crystal  space group  system  method  result  measured
In1 N2 P1  P3m1  constrained to the InBN2 lattice  DFT-LDA  electronic DOS in a window of about ±0.2 eV centered on the Fermi energy 0.474 states/eV per atom; ⟨v_F⟩ 3.149 10⁵ m/s  -
ordered InP0.75As0.25  Cm  -  DFT (PBE)  enthalpy of formation -0.2 eV/atom  -
N3 Nb2 Ti1  P-3m1  -  DFT (PBEsol)  mean atomic volume 10 A^3/atom  -
ordered In0.5Ga0.5As  R-3m  constrained to the InGaTe2 lattice  DFT (PBEsol)  computed electronic band gap 0.0 eV  In0.5Ga0.5As (alloy): band gap 0.8 eV (polycrystal, 100 K, direct, n = 5e16 to 2.5e18 cm-3, photoconductivity)